With DFT-PBE, we obtain for S4 Ti1 V1 (P-3m1, trigonal) (in the TiSnS4 lattice) a net magnetic moment of 0.17 μB per atom. Calculations on Ni4 O8 Si1 Ti1 (F-43m, cubic) with hybrid DFT (HSE06) yield a theoretical band gap of 4.20 eV. Calculations on La1 Ni2 (P6/mmm, hexagonal) (in the LaAg2 lattice) with CHGNet 0.3.0 (machine-learned potential) (remark: without LO-TO splitting) yield a highest zone-center phonon frequency of 99 cm⁻¹. With GW (G₀W₀@PBE), we obtain for Ge1 Si7 (P-43m, cubic) a theoretical smallest direct gap of 0.914 eV. With rVV10, we obtain for Ge4 Se7 Sn4 Te1 (Pm, monoclinic) (uniaxial strain ε = +3% along [100]) a lattice constant a of 9.297 Å, a lattice constant b of 4.105 Å, a lattice constant c of 11.74 Å, a density of 5.362 g/cm³, a mean distance to the nearest neighbour of 2.716 Å and a shortest distance from Te to its first shell of neighbours of 2.823 Å. Calculations on As2 Ga1 In2 P1 (P3m1, trigonal) with PET-OMAD-S (machine-learned potential) yield a lowest optical phonon at the zone centre (negative if imaginary) of 40.28 cm⁻¹. Calculations on Co1 Fe2 Pt1 (Pmm2, orthorhombic) with PW91 yield a density of states within about 0.4 eV of the Fermi level of 1.027 states/eV per atom, a spin polarisation near the Fermi level of -35.30 % and a largest spin moment on one atom of 2.720 μB. Calculations on Co1 Ni1 O6 Ti2 (R3, rhombohedral) (under uniaxial strain of +3.6% in the [0001] direction, other dimensions fixed) with DFT (r2SCAN) (remark: not the ground state) yield a largest spin moment on one atom of 2.542 μB, an energy relative to the unstrained cell of 10.87 meV/atom and a uniaxial stress, positive in tension of 9.411 GPa. With PET-OMat-S (machine-learned potential), we obtain for P1 Pb1 Sb1 Zn1 (Pmm2, orthorhombic) (remark: without LO-TO splitting) a highest zone-center phonon frequency of 275 cm⁻¹. Calculations on C1 Ni2 S2 Te1 (P21, monoclinic) (-1% biaxial strain parallel to (001)) with PET-OMat-S (machine-learned potential) yield a volume of 15.5 Å³ per atom. With DFT-PBEsol, we obtain for Ag1 Al2 Cu1 Se4 (I-4, tetragonal) (-2% biaxial strain parallel to (001)) a theoretical band gap of 0.96 eV. With DFT-PBE, we obtain for Ge1 O8 Si2 Sn1 (Immm, orthorhombic) a mean electron effective mass of 0.27 electron masses.